monoclinic Ni3FeB4 [No. 6] / PBEsol / lattice constant a 3.905 Å / lattice constant b 2.964 Å / lattice constant c 5.662 Å / density 7.337 g/cm³ / mean distance to the nearest neighbour 1.935 Å / β of the conventional cell 108.1 °
tetragonal Nb2ScKO6 [No. 123], pressure: 20 GPa / PBE / lattice constant a 3.893 Å / lattice constant c 7.722 Å / density 5.192 g/cm³ / mean distance to the nearest neighbour 2.086 Å / shortest distance from Sc to its first shell of neighbours 2.605 Å / longest distance from Sc to its first shell of neighbours 2.753 Å